Simulation summary

gaseous WCl4(OH), name: tetrachloro(hydroxo)tungsten by ωB97X-D3(BJ) → widest Cl–W–O angle 123 deg